## Rb₂U₃IrO₁₂ (space group R-3m)
DFT-r2SCAN results
field gradient Vzz (Ir): -25.6 ×10²¹ V/m²
field gradient's asymmetry (Ir): 0.04

## Ba₅Pd₂Au (space group I4/mcm)
DFT-r2SCAN results
field gradient Vzz (Au): -16.2 ×10²¹ V/m²
field gradient's asymmetry (Au): 0.00

## La₁₂Ir₅Pt₂ (space group C2/m)
DFT-r2SCAN results
field gradient Vzz (Pt): 8.02 ×10²¹ V/m²
field gradient's asymmetry (Pt): 0.92

## LaPdAuGe₂ (space group P4/nmm)
DFT-r2SCAN results
field gradient Vzz (Au): -11.2 ×10²¹ V/m²
field gradient's asymmetry (Au): 0.00

## PtSi (space group I4/mcm)
DFT-r2SCAN results
field gradient Vzz (Pt): 45.1 ×10²¹ V/m²
field gradient's asymmetry (Pt): 0.25

## Li₂HgZnF₆ (space group R3)
DFT-r2SCAN results
field gradient Vzz (Hg): 15.9 ×10²¹ V/m²
field gradient's asymmetry (Hg): 0.00
quadrupole coupling size (Hg): 149 MHz
highest NQR line (Hg): 74.4 MHz

## K₂Au(IO₃)₅ (space group Cmc2₁)
DFT-r2SCAN results
field gradient Vzz (Au): 15.6 ×10²¹ V/m²
field gradient's asymmetry (Au): 0.12

## Tm₃Co₁₁B₄ (space group P6/mmm)
DFT-r2SCAN results
field gradient Vzz (B): -0.31 ×10²¹ V/m²
field gradient's asymmetry (B): 0.12
quadrupole coupling size (B): 0.303 MHz
highest NQR line (B): 0.152 MHz

## BaPdAuGa₂ (space group P4/nmm)
DFT-r2SCAN results
field gradient Vzz (Au): -4.19 ×10²¹ V/m²
field gradient's asymmetry (Au): 0.00

## Ir₂FeAl (space group P4/mmm)
DFT-r2SCAN results
field gradient Vzz (Ir): -5.19 ×10²¹ V/m²
field gradient's asymmetry (Ir): 0.52
quadrupole coupling size (Ir): 102 MHz
highest NQR line (Ir): 53.4 MHz

## La₆Ru₂RhPt (space group R3)
DFT-r2SCAN results
field gradient Vzz (Pt): -20.8 ×10²¹ V/m²
field gradient's asymmetry (Pt): 0.00

## Hg (space group R-3m)
DFT-r2SCAN results
field gradient Vzz (Hg): -6.74 ×10²¹ V/m²
field gradient's asymmetry (Hg): 0.00
quadrupole coupling size (Hg): 63.1 MHz
highest NQR line (Hg): 31.6 MHz

## LiAgCoF6 (space group C2/c)
r²SCAN+U results
field gradient Vzz (Li): -0.08 ×10²¹ V/m²
field gradient's asymmetry (Li): 0.37
quadrupole coupling size (Li): 0.078 MHz
highest NQR line (Li): 0.040 MHz
field gradient Vzz (Ag): -20.1 ×10²¹ V/m²
field gradient's asymmetry (Ag): 0.22

## IrBrCl₆ (space group C2/c)
r²SCAN+rVV10 results
field gradient Vzz (Ir): -15.4 ×10²¹ V/m²
field gradient's asymmetry (Ir): 0.87
quadrupole coupling size (Ir): 304 MHz
highest NQR line (Ir): 170 MHz

## LaIr₂Ga₃ (space group Cmcm)
DFT-r2SCAN results
field gradient Vzz (Ir): -16.1 ×10²¹ V/m²
field gradient's asymmetry (Ir): 0.53

## BaRhAuP (space group P4/nmm)
DFT-r2SCAN results
field gradient Vzz (Au): 42.3 ×10²¹ V/m²
field gradient's asymmetry (Au): 0.00
quadrupole coupling size (Au): 559 MHz
highest NQR line (Au): 280 MHz

## Sr7CaIr2O12 (space group R32)
DFT-r2SCAN results
field gradient Vzz (Ir): -28.7 ×10²¹ V/m²
field gradient's asymmetry (Ir): 0.50

## Ba₄CdIn (space group P4/mmm)
DFT-r2SCAN results
field gradient Vzz (Cd): 0.84 ×10²¹ V/m²
field gradient's asymmetry (Cd): 0.00

## YNi₃AuB (space group P6/mmm)
DFT-r2SCAN results
field gradient Vzz (Au): -20.9 ×10²¹ V/m²
field gradient's asymmetry (Au): 0.00

## HgSbP (space group P3m1)
r²SCAN+rVV10 results
field gradient Vzz (Hg): -11.0 ×10²¹ V/m²
field gradient's asymmetry (Hg): 0.00
quadrupole coupling size (Hg): 103 MHz
highest NQR line (Hg): 51.3 MHz

## Rh₂PtSn (space group P4/mmm)
DFT-r2SCAN results
field gradient Vzz (Pt): -9.92 ×10²¹ V/m²
field gradient's asymmetry (Pt): 0.00

## YAuSi (space group P-6m2)
DFT-r2SCAN results
field gradient Vzz (Au): 26.6 ×10²¹ V/m²
field gradient's asymmetry (Au): 0.00
quadrupole coupling size (Au): 351 MHz
highest NQR line (Au): 176 MHz

## Sr4AuSb2 (space group R-3m)
r²SCAN+rVV10 results
field gradient Vzz (Au): -2.66 ×10²¹ V/m²
field gradient's asymmetry (Au): 0.00
quadrupole coupling size (Au): 35.1 MHz
highest NQR line (Au): 17.6 MHz

## CsLiAuSb (space group R3m)
r²SCAN+rVV10 results
field gradient Vzz (Au): 38.8 ×10²¹ V/m²
field gradient's asymmetry (Au): 0.00
quadrupole coupling size (Au): 513 MHz
highest NQR line (Au): 256 MHz

## Sr₂NiPt₄Sb₃ (space group P-4m2)
DFT-r2SCAN results
field gradient Vzz (Ni): 1.04 ×10²¹ V/m²
field gradient's asymmetry (Ni): 0.57

## Ti₆Pd₅Au (space group Cmmm)
DFT-r2SCAN results
field gradient Vzz (Au): -12.8 ×10²¹ V/m²
field gradient's asymmetry (Au): 0.02
quadrupole coupling size (Au): 169 MHz
highest NQR line (Au): 84.4 MHz

## Zr4IrN2 (space group Cmcm)
DFT-r2SCAN results
field gradient Vzz (Ir): 35.1 ×10²¹ V/m²
field gradient's asymmetry (Ir): 0.54
quadrupole coupling size (Ir): 693 MHz
highest NQR line (Ir): 363 MHz

## Ag₂HgSnSeS₃ (space group Cm)
r²SCAN+rVV10 results
field gradient Vzz (Hg): 11.7 ×10²¹ V/m²
field gradient's asymmetry (Hg): 0.36
quadrupole coupling size (Hg): 109 MHz
highest NQR line (Hg): 55.8 MHz

## Sc₇Ir₂S₂ (space group Imm2)
DFT-r2SCAN results
field gradient Vzz (Ir): -37.8 ×10²¹ V/m²
field gradient's asymmetry (Ir): 0.81
quadrupole coupling size (Ir): 746 MHz
highest NQR line (Ir): 411 MHz

## Hf2TiAuN (space group P4/mmm)
DFT-r2SCAN results
field gradient Vzz (Au): -6.98 ×10²¹ V/m²
field gradient's asymmetry (Au): 0.14
quadrupole coupling size (Au): 92.3 MHz
highest NQR line (Au): 46.3 MHz

## La₄AuAsTe₂ (space group P2/m)
r²SCAN+rVV10 results
field gradient Vzz (Au): -18.9 ×10²¹ V/m²
field gradient's asymmetry (Au): 0.67
quadrupole coupling size (Au): 249 MHz
highest NQR line (Au): 134 MHz

## ZrPtAu (space group Cmcm)
DFT-r2SCAN results
field gradient Vzz (Zr): -0.15 ×10²¹ V/m²
field gradient's asymmetry (Zr): 0.43
quadrupole coupling size (Zr): 0.659 MHz
highest NQR line (Zr): 0.191 MHz
field gradient Vzz (Pt): -17.8 ×10²¹ V/m²
field gradient's asymmetry (Pt): 0.18